Simulation summary

compound; symmetry; functional; DOS within ~0.4 eV of EF [states/eV per atom]
In2Te3; C2/m; r²SCAN+D4; 0.309
tetragonal HfTaSe; P4/nmm; DFT-LDA; 0.608